When the reaction Si-C + H2O → Si-OH + H-C of one molecule with one Si-C bond in amorphous Si28B24N54C8H10 cell representing SiBCN with 8 at.% H (on average for 3 bonds taken as representative) is calculated with r2SCAN+rVV10 (remark: this method missed its lab check on reaction energies; the glass is a bond-switching model; this glass's gap and easiest reactions may be those of defects; many such bonds gave no path; at some sites the attacked bond doesn't fully break), the reaction energy (from the free gas and the empty glass, negative if favourable) is 1.66 eV.